formula, symmetry, functional, remark, mean electron mass [m_e]
CsLiTe, "P-6m2, #187", MGGAC, -, 0.39
Sr5CdO6, "C2/m, #12", mBEEF, -, 0.42
Mg4ZnS2Te2Se, "Cm, #8", GGA-PBEsol, -, 0.19
Rb2Ca2AsSb, "P4mm, #99", GGA-PBEsol, -, 0.22
KScTe2, "P63/mmc, #194", HSE06, -, 0.59
CsBa2TlI6, R3, PBEsol+D3, doubtful, 1.39
BaSrMg3O5, "Imm2, #44", r²SCAN, -, 0.49
AgSrCO3F, "P-6m2, #187", r²SCAN, -, 0.75
MgHg2ZnTe4, I-42m, r²SCAN, -, 0.07
Mg3Al2O6, "R3m, #160", r²SCAN+D3(BJ)-ATM, -, 0.37
Zn8SnGe3O16, "Cm, #8", r²SCAN+D3(BJ), -, 0.26
AuAlSeS, "P-1, #2", r²SCAN, -, 0.29
LiSrBi, "P4/nmm, #129", SOGGA, doubtful, 0.13
ordered CdS0.8Se0.2, "I-4, #82", mBJ, -, 0.23
TiSiC2, "R3m, #160", GGA-PBEsol, doubtful, 0.77
ordered K0.5Li2.5Bi, "P3m1, #156", r²SCAN, -, 0.11
Li2InGaTe4, "I-4, #82", HSE06, -, 0.25
Zn3MoO6, "R3, #146", HSE06, -, 0.97
Ba4AsBr2Cl3, "Imm2, #44", mTASK, -, 0.59
BeCdGeO4, "I-4, #82", LDA, -, 0.31
Cs2ZnGeCl6, "Fm-3m, #225", r²SCAN, doubtful: the cell's symmetry or starting geometry may have kept it from a lower structure, 0.32
AlInGa4P4Sb2, "C2, #5", r²SCAN, -, 0.13
Ga2Te2S3, "C2/m, #12", LDA, -, 0.26
Be2Zn4S2TeSe3, "C2, #5", r²SCAN+D3(BJ), -, 0.20
RhSc2AlS6, "R-3, #148", GGA-PBEsol, -, 1.12
Na4Br3F, "Pm-3m, #221", PBEsol+D3(BJ), -, 0.35
Cs2ScInBr6, "R-3, #148", optPBE-vdW, doubtful, 1.30
CdAlInO4, "Imma, #74", HSE06, -, 0.28
MgSn2S2Se, "I4/mmm, #139", LDA, -, 0.26
KLa2FeO6, R-3, r²SCAN+rVV10, -, 1.96
Sr8N4Se, "F-43m, #216", GGA-PBEsol, doubtful, 0.94
Cd4HgS4Te, Imm2, GGA-PBEsol, doubtful: the gap is so narrow that the bands may be inverted, 0.05